First-principles data

Crystal & Space group & Method & Remark & Formation energy [eV per atom] \\
\hline
C$_{10}$H$_{18}$Br$_{2}$N$_{4}$O$_{2}$Sn & P$\bar{1}$ & GAM & doubtful: it includes the strain energy of another functional's geometry & -0.32 \\
Hf$_{2}$VNi$_{3}$ & R$\bar{3}$m & DFT-PBEsol & - & -0.37 \\
Zn$_{3}$Pt$_{2}$Ga$_{4}$ & C2/m & DFT-PBEsol & - & -0.30 \\
Cd$_{2}$GaBiO$_{6}$ & R3 & MACE-MPA-0 (machine-learned potential) & - & -1.30 \\
Ca$_{2}$LaAg$_{2}$In$_{7}$ & R$\bar{3}$m & TPSS & doubtful: it includes the strain energy of another functional's geometry & -0.33 \\
Sb4SeS & P-3m1 & DFT-r2SCAN & doubtful: it includes the strain energy of another functional's geometry & -0.08 \\
Nb$_{2}$Sn$_{3}$S$_{10}$ & C2/m & r²SCAN+D3(BJ) & - & -0.81 \\
TiMn2P2 & I4/mmm & SevenNet-l3i5 (machine-learned potential) & doubtful: it relaxed to a cell whose proportions differ from the given one's by over 8% & -0.83 \\